First-principles data

V_O in amorphous In-Hf-Zn-O (In:Hf:Zn = 3:1:2 at. ratio) (mean over sites) was studied in HISS (remark: a learned potential made the glass; leaves out levels buried in the valence band, so may be too shallow; some of its traps are shallow in r2SCAN, and may ionise in a larger cell), where its occupied KS defect level relative to the CBM, charge state 0 equals -1.85 eV.